{"compound": "D019 La3Al", "system": "(10-10) surface, terminated by 2 La over Al", "method": "DFT (r2SCAN)", "E_vac − E_F [eV]": 2.80}
{"compound": "lithium hexafluorotantalate", "space_group": "R-3", "system": "F interstitial, in the growth that favours it most", "method": "r²SCAN with HSE06 band edges", "formation energy with the Fermi level at midgap [eV]": 0.88}